First-principles data

| compound | case | method | remark | result |
|---|---|---|---|---|
| SF6 adsorbed on α-cristobalite SiO2(101) with 4.9 single silanols per nm² | coverage 0.61 per nm², intact | rev-vdW-DF2//r2SCAN+rVV10 | the same calculation in r2SCAN+rVV10 missed its lab check | energy of adsorption, negative when adsorption is favorable -0.21 eV |
| W(NtBu)2(NMe2)2 adsorbed on Si(100)-(2×1), with one H on each dimer atom | molecular adsorption, coverage 0.42 nm⁻² | RPBE-D3//r2SCAN+rVV10 | not checked against measurements | energy of adsorption, negative when adsorption is favorable -0.64 eV |
| GeF4 adsorbed on hydroxylated α-Al2O3(0001), with 15.3 bridging OH per nm² | coverage 0.73 per nm², intact | HSE06-D3//r2SCAN+rVV10 | not checked against measurements | energy of adsorption, negative when adsorption is favorable -1.39 eV |
| CH3CH(CH3)CH2CH(CH3)CH3(ads) on Ru(10-15) | - | RPBE//rev-vdW-DF2 | the same calculation in rev-vdW-DF2 missed its lab check | E_ad (negative = bound) 0.29 eV; formation energy w.r.t. CH4(g) + H2(g) 5.10 eV |